the reaction Ir(EtCp)(cod)* → Ir(EtCp)* + cod* on Ir(111) precovered with 0.6 (EtCp) per nm², 1.61 nm² cell, cod: 1,5-cyclooctadiene | harmonic transition-state theory on optB88-vdW//rev-vdW-DF2 (remark: the same calculation in rev-vdW-DF2 missed its lab check on clean surfaces' barriers; a lower path, on which other bonds change too, may exist; DFT didn't follow the whole path; may be too fast, as any rise to the separated fragments isn't counted) | log10 of the forward rate constant in s⁻¹ at 200 °C: -5.5 | log10 of the forward rate constant in s⁻¹ at 300 °C: -2.2 | log10 of the forward rate constant in s⁻¹ at 400 °C: 0.2 | log10 of the probability of reaction per impinging gas molecule at 300 °C, provided the layer does not block it: -7.0
the reaction MoOCl4* → MoCl4* + O* on Si-terminated tetragonal MoSi2(112) precovered with 3.2 N(CH3)2 per nm², 1.24 nm² cell | harmonic transition-state theory on optB88-vdW//rev-vdW-DF2 (remark: the same calculation in rev-vdW-DF2 missed its lab check on clean surfaces' barriers; only an estimate, as no saddle converged; may be too fast, as any rise to the separated fragments isn't counted) | log10 of the forward rate constant in s⁻¹ at 200 °C: 12.3 | log10 of the forward rate constant in s⁻¹ at 300 °C: 12.2 | log10 of the forward rate constant in s⁻¹ at 400 °C: 12.2 | log10 of the probability of reaction per impinging gas molecule at 300 °C, provided the layer does not block it: 0.0